As2S9 in C2221
functional: r²SCAN+rVV10
ρ: 2.48 g/cc
decomposition energy ΔEd (compound minus competing phases): 72 meV per atom
E_coh: 3.08 eV/atom